Formula & Case & Theory & Remark & Stable charge state across the a-Si$_3$N$_4$ band gap [e] \\
\hline
La on Si's site near the interface of SiO2 on Si3N4 & 1.8 Å into the amorphous SiO2 from interface 2, at a site bonded to 1 N + 3 O & TASK & one site in one model; shallow levels aren't counted & -1 \\